Computed values

SevenNet-0 (machine-learned potential) gives RuMo3CN (#44) a formation energy of -0.1 eV per atom.